crystal, case, theory, result
second transition state in the aqueous oxidation of the Ge-Sn bond of Ge(OH)3-SnH3 (a cluster model of GeSn) by peracetic acid, "3 further explicit waters, etchant at 1 mol/L, multistep oxidation; at this point: Sn-O forms, Ge-Sn breaks, O-O breaks and 2 H transfers", B3LYP-D4/C-PCM, interatomic distance r(Ge-Sn) for the bond to the departing group 2.728 Å; imaginary frequency (absolute value) 431 1/cm
the first intermediate in the aqueous oxidation of the Ge-Sn bond of GeF3-SnH3 (a cluster model of GeSn) by H2O2, "3 further explicit waters, etchant at 1 mol/L, multistep oxidation; at this point: adduct", B3LYP-D4/C-PCM, interatomic distance r(Ge-Sn) for the bond to the departing group 2.650 Å; d(Ge–O) of the new bond 2.212 Å; bond angle between the newly attached and departing groups 90 deg